{"compound": "alpha-manganese(II,III) oxide", "system": "neutral vacancy on the Mn sublattice (site 2 of 2), O-rich case, periodic cell with 28 atoms", "method": "DFT (PBEsol)", "formation energy E_f [eV]": -1.72}
{"compound": "CoNiSi4", "space_group": "P4/mmm", "system": "neutral vacancy on the Si sublattice, relative to the pure elements, supercell of 24 atoms", "method": "SevenNet-0 (machine-learned potential)", "formation energy E_f [eV]": 0.81}
{"compound": "Cd2Hg2Cl3I5", "space_group": "Pmm2", "system": "neutral I self-interstitial, relative to the pure elements, supercell of 24 atoms", "method": "PBE+D3(BJ)", "formation energy E_f [eV]": 0.95}
{"compound": "CsGeI3", "space_group": "R3m", "system": "neutral Ge vacancy, 45-atom cell, from the pure elements", "method": "r²SCAN+rVV10", "remark": "doubtful: it includes the strain energy of another functional's geometry", "formation energy E_f [eV]": 1.25}
{"compound": "SnSi3", "space_group": "Pmn21", "system": "neutral vacancy on the Sn sublattice, Sn-rich case, periodic cell with 32 atoms", "method": "DFT-LDA", "remark": "doubtful: it includes the strain energy of another functional's geometry", "formation energy E_f [eV]": 3.66}
{"compound": "TaNb3N4", "space_group": "Cm", "system": "neutral vacancy on the N sublattice (next to 4 Nb and 2 Ta), relative to the pure elements, supercell of 24 atoms", "method": "DFT-LDA", "remark": "doubtful: it includes the strain energy of another functional's geometry", "formation energy E_f [eV]": 5.78}
{"compound": "Sn2SSe", "space_group": "R-3m", "system": "neutral vacancy on the Sn sublattice (next to 6 Se), relative to the pure elements, supercell of 32 atoms", "method": "DFT (PBE)", "remark": "doubtful: it includes the strain energy of another functional's geometry", "formation energy E_f [eV]": 0.54}
{"compound": "Cd2Zn2SeTe3", "space_group": "Pmm2", "system": "neutral Zn vacancy, 32-atom cell, from the pure elements", "method": "DFT-LDA", "remark": "doubtful: it includes the strain energy of another functional's geometry", "formation energy E_f [eV]": 2.71}